Computed values

r2SCAN+D3(BJ) predicts that BaCs2Se4Zn2 in C2/m, #12 (remark: doubtful) has a hole effective mass mh* harmonically averaged over directions of 1.017 m₀.
TM predicts that BeS3Zn2 in Imm2, #44 (remark: doubtful: the cell isn't fully relaxed) has a hole effective mass mh* harmonically averaged over directions of 0.482 m₀.
DFT-HSE06 gives ordered PbS0.4Se0.6 in R-3m, #166 (remark: doubtful) a hole effective mass mh* harmonically averaged over directions of 0.139 m₀.
DFT-PBEsol gives As2CsRbSr2 in P4mm, #99 a hole effective mass mh* harmonically averaged over directions of 0.680 m₀, a shear modulus (VRH average) of 7.17 GPa, a Hill Young's modulus EH of 19.09 GPa, an elastic stiffness constant C11 of 36.48 GPa and an elastic stiffness constant C12 of 4.60 GPa.
DFT (LDA) predicts that As4BeCaSi2 in I-4, #82 has a hole effective mass mh* harmonically averaged over directions of 0.760 m₀.
HISS predicts that Cu2HgSnTeSe3 in Cm has a hole effective mass mh* harmonically averaged over directions of 0.205 m₀ and a ΔE_mix vs. I-42m Cu2HgSnTe4 and I-42m Cu2HgSnSe4 of 9.698 meV atom⁻¹.
DFT (LDA) predicts that BeCaGe in F-43m, #216 has a hole effective mass mh* harmonically averaged over directions of 0.357 m₀.
TASK gives ordered SnSe1.5S0.5 in C2, #5 a hole effective mass mh* harmonically averaged over directions of 0.710 m₀.